DFT results

Q: What does PBE give for W₂ReO₉ (Cmmm, orthorhombic) (+0.75% axial strain in the [100] direction)?
A: The maximum first-shell Re–neighbour separation r_max is 1.910 Å and the average Poisson strain is -0.257 %.

Q: What does PBE give for lanthanum oxytelluride (I4/mmm, tetragonal) (biaxially strained by +1% in the (001) plane) (remark: without LO-TO splitting)?
A: The highest Γ-point phonon frequency is 393 1/cm.